Formula  Symmetry  Theory  Result
NaLa2RuO6  P21/c  r2SCAN  number of electrons in occupied 2p states per O atom 4.8; occupied O 2p band center relative to the valence band maximum -2.48 eV
monoclinic UMg2Tl2S6  No. 12  HSE06  computed minimum direct energy gap 2.13 eV; computed E<sub>gap</sub> with SO coupling 1.97 eV; computed SOC-corrected minimum direct gap 1.97 eV
La<sub>6</sub>Ru<sub>2</sub>N  P2<sub>1</sub>/c  r2SCAN  number of interstitial electrons per formula unit 0.21
Ca7NbSi2N9  P21/m  r2SCAN  electron DOS mass m<sub>de</sub> 0.93 m0; CB effective density of states at room temperature 2.2e+19 per cm³; splitting between the lowest and second-lowest conduction bands 0.44 eV; m<sub>h</sub> 1.3 m0; m<sub>dh</sub>* 2.8 m0; effective DOS N<sub>v</sub> (T = 300 K) 1.2e+20 per cm³
Li<sub>2</sub>PbTcCl<sub>8</sub>  P-1  r²SCAN+rVV10  electron DOS mass m<sub>de</sub> 18 m0; CB effective density of states at room temperature 2e+21 per cm³; energy difference from the first conduction band to the next with the same spin 0.08 eV; m<sub>h</sub> 2.4 m0; m<sub>dh</sub>* 4.3 m0; effective DOS N<sub>v</sub> (T = 300 K) 2.2e+20 per cm³
CdMn2O4  I41/amd  HSE06  computed minimum direct energy gap 2.98 eV
LaMg<sub>9</sub>Zn<sub>2</sub>  I4<sub>1</sub>/amd  r2SCAN  real permittivity ε′ at 633 nm -20; absorptive part ε<sub>2</sub> of the complex permittivity for 633 nm light 22
BaBeH4  P42/nmc  r2SCAN  energy separation between the two highest valence bands 0.00 eV